With r2SCAN+U, we obtain for titanium sesquioxide (C2) an E_f of -3.1 eV per atom. Experiment gives Ti2O3 (β, R-3c) a formation enthalpy of -1520.9 kJ/mol (298 K).